Calculated properties

CrTa4NbB6 in P2/m by r²SCAN -> density of states within about 0.4 eV of the Fermi level 0.278 states/eV per atom, shear modulus (Hill average) 167.3 GPa, Young's modulus (Hill average) 412.1 GPa, Poisson's ratio (Hill average) 0.232, longitudinal speed of sound in a polycrystal 6.548 km/s, transverse speed of sound in a polycrystal 3.871 km/s
Co3U in No. 166, (0001)-plane biaxial strain: +4.5% by LDA -> density of states within about 0.4 eV of the Fermi level 1.758 states/eV per atom, energy relative to the unstrained cell 64.07 meV/atom, mean in-plane stress, positive in tension 16.76 GPa
ordered HfZrMo0.75W0.25Ir in No. 215 by PBEsol -> density of states within about 0.4 eV of the Fermi level 0.765 states/eV per atom
AgAuPd2W2 in No. 74 by OFR2 -> density of states within about 0.4 eV of the Fermi level 0.466 states/eV per atom
TiNbC in P3m1, P3m1 order with 50% unlike pairs by r²SCAN+rVV10 -> density of states within about 0.4 eV of the Fermi level 0.749 states/eV per atom
CrPd6W in No. 25, lattice parameters set to WCrNi6 values by HSE06 -> density of states within about 0.4 eV of the Fermi level 0.348 states/eV per atom, largest spin moment on one atom 3.164 μB
Hf3N4Y in No. 194 by r²SCAN+SOC -> density of states within about 0.4 eV of the Fermi level 0.277 states/eV per atom
YbFe2Ge2 in I4/mmm, spins ferromagnetic by r²SCAN+rVV10 -> density of states within about 0.4 eV of the Fermi level 2.187 states/eV per atom, spin polarisation near the Fermi level 21.23 %, largest spin moment on one atom 2.709 μB
Y2Mo2O7 in Fd-3m, +2% biaxial strain in the (001) plane by TASK -> density of states within about 0.4 eV of the Fermi level 0.211 states/eV per atom, spin polarisation near the Fermi level 100 %, largest spin moment on one atom 1.896 μB
CN5Ti3W3 in No. 156 by HSE06 -> density of states within about 0.4 eV of the Fermi level 0.324 states/eV per atom
FePTa4 in No. 124, (001)-plane biaxial strain: -1.2% by SCAN -> density of states within about 0.4 eV of the Fermi level 0.741 states/eV per atom
B2CoPd in No. 14 by r²SCAN -> density of states within about 0.4 eV of the Fermi level 0.443 states/eV per atom